InSb (F-43m) with Be on 6.25% of the In sites (9.0×10²⁰ cm⁻³), periodic array of neutral dopants, at the undoped r2SCAN+rVV10 lattice, no spin-orbit coupling by LAK on r2SCAN geometries (remark: the same calculation in HSE06 missed its lab check) => calculated hole-induced band gap change in the pristine host (jellium model, equal carrier density) -0.004 eV, increase in the absorption threshold energy on adding the same number of holes to the undoped host in jellium 0.595 eV, m*_opt (undoped host + jellium, same hole concentration) 0.408 m_e, unscreened plasma frequency ħω_p (undoped host, same hole density, compensating jellium) 1.75 eV
MgZnO2 (Pmc2₁) containing 6.6×10²⁰ cm⁻³ Zr dopants on Mg sites (Zr occupancy of 3.12% of the Mg sites), ordered alloy supercell, periodic charge-neutral doping, pristine r2SCAN lattice constants, SOC not included by LAK on r2SCAN geometries (remark: the same calculation in HSE06 missed its lab check) => calculated band gap change of the undoped host at the same electron concentration in a jellium background -0.011 eV, shift of the absorption edge to higher energy in the dopant-free host with the same number of extra electrons in jellium 1.085 eV, optical effective mass of the undoped host with the same number of electrons added in a jellium background 0.504 m_e, Drude plasma frequency of the pristine host with the same electron concentration and a uniform compensating background 1.90 eV
SnO2 (P42/mnm) doped on the O site at an atomic ratio I/(I+O) of 2.08% (1.1×10²¹ cm⁻³), neutral dopant superlattice, lattice fixed at the undoped r2SCAN value, Cs site, without SOC by HSE06 on r2SCAN geometries (remark: this method missed its lab check; another form is close in energy, and other methods may prefer it) => calculated band gap change of the undoped host at the same electron concentration in a jellium background -0.113 eV, shift of the absorption edge to higher energy in the dopant-free host with the same number of extra electrons in jellium 1.437 eV, optical effective mass of the undoped host with the same number of electrons added in a jellium background 0.377 m_e, Drude plasma frequency of the pristine host with the same electron concentration and a uniform compensating background 2.05 eV
iodine-doped CdTe (F-43m) with a dopant concentration of 4.5×10²⁰ atoms/cm³ (3.12% of the tellurium replaced), non-SOC calculation, ordered array of charge-neutral dopants, undoped r2SCAN+rVV10 cell parameters by r²SCAN (remark: the same calculation in HSE06 missed its lab check) => calculated band gap change of the undoped host at the same electron concentration in a jellium background -0.011 eV
zinc-doped AlAs (F-43m) with a dopant concentration of 6.8×10²⁰ atoms/cm³ (3.12% of the aluminum replaced), neutral dopants on a regular lattice, r2SCAN cell of the dopant-free crystal, SOC off by r²SCAN (remark: the same calculation in HSE06 missed its lab check) => calculated hole-induced band gap change in the pristine host (jellium model, equal carrier density) 0.025 eV, m*_opt (undoped host + jellium, same hole concentration) 0.554 m_e, unscreened plasma frequency ħω_p (undoped host, same hole density, compensating jellium) 1.30 eV
Ia-3 phase of In2O3 with titanium incorporated at 1.56% of its indium sites (4.8×10²⁰ dopants per cm³), r2SCAN cell dimensions of the dopant-free crystal, periodic neutral dopants on 6-coordinate sites with O ligands, local point group 2, spin-orbit effects excluded by LAK on r2SCAN geometries (remark: the same calculation in HSE06 missed its lab check; another form is close in energy, and other methods may prefer it) => calculated band gap change of the undoped host at the same electron concentration in a jellium background -0.002 eV, shift of the absorption edge to higher energy in the dopant-free host with the same number of extra electrons in jellium 0.820 eV, optical effective mass of the undoped host with the same number of electrons added in a jellium background 0.334 m_e, Drude plasma frequency of the pristine host with the same electron concentration and a uniform compensating background 1.40 eV
Ia-3 phase of In2O3 with tellurium incorporated at 3.12% of its indium sites (9.5×10²⁰ dopants per cm³), r2SCAN cell dimensions of the dopant-free crystal, periodic neutral dopants on 6-coordinate sites with O ligands, local point group 3, spin-orbit effects excluded by HSE06 on r2SCAN geometries (remark: this method missed its lab check; another form is close in energy, and other methods may prefer it) => calculated band gap change of the undoped host at the same electron concentration in a jellium background -0.108 eV, shift of the absorption edge to higher energy in the dopant-free host with the same number of extra electrons in jellium 1.134 eV, optical effective mass of the undoped host with the same number of electrons added in a jellium background 0.368 m_e, Drude plasma frequency of the pristine host with the same electron concentration and a uniform compensating background 1.89 eV
cubic ZnS (F-43m) containing 8.0×10²⁰ cm⁻³ substitutional Al on Zn sites (3.12% site fraction), neutral dopants on a regular lattice, r2SCAN cell of the dopant-free crystal, SOC off by LAK on r2SCAN geometries (remark: the same calculation in HSE06 missed its lab check) => calculated band gap change of the undoped host at the same electron concentration in a jellium background -0.001 eV
MgZnO2 (Pmc2₁) with 6.25% In substitution for Mg (1.3×10²¹ cm⁻³), ordered alloy supercell, periodic charge-neutral doping, pristine r2SCAN lattice constants, SOC not included by HSE06 on r2SCAN geometries (remark: this method missed its lab check) => calculated band gap change of the undoped host at the same electron concentration in a jellium background -0.164 eV, shift of the absorption edge to higher energy in the dopant-free host with the same number of extra electrons in jellium 0.994 eV, optical effective mass of the undoped host with the same number of electrons added in a jellium background 0.473 m_e, Drude plasma frequency of the pristine host with the same electron concentration and a uniform compensating background 1.96 eV
mercury-doped InP (F-43m) with a dopant concentration of 3.1×10²⁰ atoms/cm³ (1.56% of the indium replaced), non-SOC calculation, ordered array of charge-neutral dopants, undoped r2SCAN+rVV10 cell parameters by TASK on r2SCAN geometries (remark: the same calculation in HSE06 missed its lab check) => calculated hole-induced band gap change in the pristine host (jellium model, equal carrier density) 0.007 eV, increase in the absorption threshold energy on adding the same number of holes to the undoped host in jellium 0.220 eV, m*_opt (undoped host + jellium, same hole concentration) 0.488 m_e, unscreened plasma frequency ħω_p (undoped host, same hole density, compensating jellium) 0.931 eV
carbon-doped BP (F-43m) with a dopant concentration of 6.7×10²⁰ atoms/cm³ (1.56% of the phosphorus replaced), neutral dopants on a regular lattice, r2SCAN cell of the dopant-free crystal, SOC off by HSE06 on r2SCAN geometries (remark: this method missed its lab check) => calculated hole-induced band gap change in the pristine host (jellium model, equal carrier density) -0.015 eV, m*_opt (undoped host + jellium, same hole concentration) 0.394 m_e, unscreened plasma frequency ħω_p (undoped host, same hole density, compensating jellium) 1.53 eV
boron-doped R3m InGaZnO4 with a dopant concentration of 3.1×10²¹ cm⁻³ (25% of the zinc sites), ordered uncharged dopants of point symmetry m, crystal with separate gallium and zinc layers, r2SCAN-optimized lattice of the undoped material, spin-orbit effects ignored by TASK on r2SCAN geometries (remark: the same calculation in HSE06 missed its lab check; the host is distorted throughout the cell; another form is close in energy, and other methods may prefer it) => calculated band gap change of the undoped host at the same electron concentration in a jellium background -0.074 eV, shift of the absorption edge to higher energy in the dopant-free host with the same number of extra electrons in jellium 1.866 eV, optical effective mass of the undoped host with the same number of electrons added in a jellium background 0.649 m_e, Drude plasma frequency of the pristine host with the same electron concentration and a uniform compensating background 2.55 eV
2H-WS2 (P63/mmc) substitutionally doped with chlorine to 7.7×10²⁰ cm⁻³ (2.08% of the sulfur sites), bulk layered crystal, periodic neutral dopants, undoped r2SCAN+rVV10 lattice, site symmetry 3m, no SOC by r2SCAN on r2SCAN+rVV10 geometries (remark: the same calculation in HSE06 missed its lab check; another form is close in energy, and other methods may prefer it) => calculated band gap change of the undoped host at the same electron concentration in a jellium background -0.003 eV
V-doped SiGe (F-43m, 6.25% of Si sites substituted, 1.5×10²¹ cm⁻³), ordered alloy supercell, periodic charge-neutral doping, pristine r2SCAN lattice constants, SOC not included by LAK on r2SCAN geometries (remark: the same calculation in HSE06 missed its lab check) => calculated hole-induced band gap change in the pristine host (jellium model, equal carrier density) 0.030 eV, m*_opt (undoped host + jellium, same hole concentration) 0.365 m_e, unscreened plasma frequency ħω_p (undoped host, same hole density, compensating jellium) 2.35 eV
ZnSe (F-43m) with 6.25% of the Se atoms replaced by As (1.4×10²¹ cm⁻³), neutral dopants on a regular lattice, r2SCAN cell of the dopant-free crystal, SOC off by r²SCAN (remark: the same calculation in HSE06 missed its lab check) => calculated hole-induced band gap change in the pristine host (jellium model, equal carrier density) 0.037 eV, increase in the absorption threshold energy on adding the same number of holes to the undoped host in jellium 0.463 eV, m*_opt (undoped host + jellium, same hole concentration) 0.724 m_e, unscreened plasma frequency ħω_p (undoped host, same hole density, compensating jellium) 1.62 eV
BP (F-43m) with 6.25% of the P atoms replaced by S (2.7×10²¹ cm⁻³), neutral dopants on a regular lattice, r2SCAN cell of the dopant-free crystal, SOC off by HSE06 on r2SCAN geometries (remark: this method missed its lab check) => calculated band gap change of the undoped host at the same electron concentration in a jellium background -0.070 eV, optical effective mass of the undoped host with the same number of electrons added in a jellium background 0.426 m_e, Drude plasma frequency of the pristine host with the same electron concentration and a uniform compensating background 2.95 eV
MgZnO2 (Pmc2₁) with 12.5% Ce substitution for Mg (2.6×10²¹ cm⁻³), ordered alloy supercell, periodic charge-neutral doping, pristine r2SCAN lattice constants, SOC not included by HSE06 on r2SCAN geometries (remark: this method missed its lab check) => calculated band gap change of the undoped host at the same electron concentration in a jellium background -0.304 eV, shift of the absorption edge to higher energy in the dopant-free host with the same number of extra electrons in jellium 1.417 eV, optical effective mass of the undoped host with the same number of electrons added in a jellium background 0.547 m_e, Drude plasma frequency of the pristine host with the same electron concentration and a uniform compensating background 2.58 eV
tellurium-doped R3m InGaZnO4 with a dopant concentration of 1.4×10²¹ cm⁻³ (11.1% of the indium sites), ordered uncharged dopants of point symmetry m, crystal with separate gallium and zinc layers, r2SCAN-optimized lattice of the undoped material, spin-orbit effects ignored by LAK on r2SCAN geometries (remark: the same calculation in HSE06 missed its lab check; another form is close in energy, and other methods may prefer it) => calculated band gap change of the undoped host at the same electron concentration in a jellium background 0.017 eV, shift of the absorption edge to higher energy in the dopant-free host with the same number of extra electrons in jellium 1.343 eV, optical effective mass of the undoped host with the same number of electrons added in a jellium background 0.465 m_e, Drude plasma frequency of the pristine host with the same electron concentration and a uniform compensating background 2.01 eV
Zn-doped InAlP2 (P-4m2, 6.25% of In sites substituted, 6.8×10²⁰ cm⁻³), ordered alloy supercell, periodic charge-neutral doping, pristine r2SCAN lattice constants, SOC not included by TASK on r2SCAN geometries (remark: the same calculation in HSE06 missed its lab check; the band edge that is followed isn't the host's outermost in this method) => calculated hole-induced band gap change in the pristine host (jellium model, equal carrier density) 0.032 eV
nitrogen-doped ZnSe (F-43m) with a dopant concentration of 6.9×10²⁰ atoms/cm³ (3.12% of the selenium replaced), neutral dopants on a regular lattice, r2SCAN cell of the dopant-free crystal, SOC off by TASK on r2SCAN geometries (remark: the same calculation in HSE06 missed its lab check) => calculated hole-induced band gap change in the pristine host (jellium model, equal carrier density) 0.019 eV, increase in the absorption threshold energy on adding the same number of holes to the undoped host in jellium 0.291 eV, m*_opt (undoped host + jellium, same hole concentration) 0.697 m_e, unscreened plasma frequency ħω_p (undoped host, same hole density, compensating jellium) 1.17 eV
Mg-doped InAlP2 (P-4m2, 6.25% of In sites substituted, 6.8×10²⁰ cm⁻³), ordered alloy supercell, periodic charge-neutral doping, pristine r2SCAN lattice constants, SOC not included by r²SCAN (remark: the same calculation in HSE06 missed its lab check) => calculated hole-induced band gap change in the pristine host (jellium model, equal carrier density) 0.028 eV, m*_opt (undoped host + jellium, same hole concentration) 0.666 m_e, unscreened plasma frequency ħω_p (undoped host, same hole density, compensating jellium) 1.19 eV
InN:O (P6₃mc) with [O] = 4.5×10²⁰ cm⁻³ (1.39% of N sites), neutral dopants on a regular lattice, r2SCAN cell of the dopant-free crystal, SOC off by LAK on r2SCAN geometries (remark: the same calculation in HSE06 missed its lab check) => calculated band gap change of the undoped host at the same electron concentration in a jellium background -0.009 eV, shift of the absorption edge to higher energy in the dopant-free host with the same number of extra electrons in jellium 1.274 eV, optical effective mass of the undoped host with the same number of electrons added in a jellium background 0.325 m_e, Drude plasma frequency of the pristine host with the same electron concentration and a uniform compensating background 1.37 eV
V-doped 2H-WSe2 (P63/mmc, 12.5% of W sites substituted, 2.0×10²¹ cm⁻³), bulk layered structure, periodically repeated neutral impurities, r2SCAN+rVV10 lattice of the pure host, spin-orbit coupling not included by TASK on r2SCAN+rVV10 geometries (remark: the same calculation in HSE06 missed its lab check) => calculated hole-induced band gap change in the pristine host (jellium model, equal carrier density) 0.008 eV
silicon-doped AlAs (F-43m) with a dopant concentration of 6.8×10²⁰ atoms/cm³ (3.12% of the aluminum replaced), neutral dopants on a regular lattice, r2SCAN cell of the dopant-free crystal, SOC off by LAK on r2SCAN geometries (remark: the same calculation in HSE06 missed its lab check) => calculated band gap change of the undoped host at the same electron concentration in a jellium background -0.002 eV, optical effective mass of the undoped host with the same number of electrons added in a jellium background 0.433 m_e, Drude plasma frequency of the pristine host with the same electron concentration and a uniform compensating background 1.48 eV